We ran r2SCAN on HfZrC2 (P4/nmm) and found that its density of states within about 0.2 eV of the Fermi level is 0.123 states/eV per atom.